Calculated properties

1. kesterite Cu₂ZnSnS₄(001) on orthorhombic La₃TaO₇(100): r²SCAN+rVV10 work of separation 1.75 J/m², closest atomic contact across the interface 2.02 Å, interface dipole potential 2.97 eV